DFT results

| Compound | Symmetry | Case | Theory | Remark | Formation energy [eV] |
|---|---|---|---|---|---|
| zirconium platinum nitride (Zr₃PtN) | Cmcm, no. 63 | v_Zr[0] center (15-fold site), 30-atom cell, from the pure elements | DFT (PBEsol) | - | 4.02 |
| Sr-Mg-In compound SrMg₅In₂ | Immm, no. 71 | Mg_In[0] center, 24-atom cell, from the pure elements | mBEEF | doubtful: it includes the strain energy of another functional's geometry | 1.08 |